GdAg24AlRh6F48 [#2] by r²SCANh → theoretical band gap 2.31 eV
Hf2TiSi4SbSe [#38] by r²SCAN → formation energy -0.71 eV/atom
CePmN2 [Fd-3m] by r²SCAN → shear modulus 93 GPa, Young's modulus 226 GPa
Ba8Ga3(11-1) [#12] by r²SCAN+rVV10 → work function 2.17 eV
AlSiCN [#25] by HSE06 → theoretical least direct gap 2.37 eV
ScTa2N2(01-15) [#166] by r²SCAN → surface energy 1.98 J/m2
LiSc6RhBr12 [#148] by r²SCAN → bulk modulus 25 GPa
RbAg2TaTe4 [I-42m] by r²SCAN+rVV10 → magnetic moment 0.00 μB/atom
Cu2ZnGeSe4 [I-4] by r²SCAN+rVV10 → shear modulus 30 GPa, Young's modulus 80 GPa
UO2(SeO4) [#14] by r²SCAN+D4 → formation energy -1.97 eV/atom [measured: UO2(SeO4) (α): formation enthalpy -1539.3 kJ/mol (single crystal, 298.15 K, solution calorimetry)]
CsSc2SnTe2(01-12) [#164] by r²SCAN → surface energy 0.33 J/m2
CoMoN2 [#194] by r²SCAN (remark: the magnetic order is undecided) → largest atomic moment 2.37 μB, magnetisation 0.00 T, size of the spin polarisation at Fermi level 0.00 %
Sc2Os [#62] by r²SCAN → magnetic moment 0.00 μB/atom
CoSc2O4 [#227], neutral O vacancy defect (VO) by r²SCAN+U+rVV10 → change of the net moment by a vacancy 0.00 μB
Cs3Na9(BO3)4 [P1] by r²SCAN → volume 14.1 Å³/atom
HfTi4N5 [#12] by r²SCAN → density 7.32 g/cm³, energy above competing phases 19 meV/atom, cohesive energy 6.82 eV/atom, states at Fermi level 0.40 per eV per atom
K3TlNbO3F3 [I4mm] by r²SCAN+rVV10 → density 4.61 g/cm³, cohesive energy 4.79 eV/atom
Na2SiP2 [#72] by HSE06 → formation energy -0.47 eV/atom
TlBaHfTaO6 [F-43m] by G0W0 with the Bethe-Salpeter equation (from r²SCAN) → energy of the lowest direct exciton by G0W0 and the Bethe-Salpeter equation 3.60 eV, theoretical binding energy of the exciton that the optical gap counts 0.20 eV
La10Cu7O22(010) [#65] by r²SCAN+U+rVV10 → surface energy 0.61 J/m2
Ta3Nb3Sb2 [#99] by r²SCAN → bulk modulus 61 GPa
(AsF5)15(COF4) [Pm] by rev-vdW-DF2 → formation energy -2.02 eV/atom
MgCd2Se3 [Imm2], (100) surface by r²SCAN+rVV10 → surface energy 0.53 J/m2
B20-type MnGe(110) by r²SCAN → surface energy 0.87 J/m2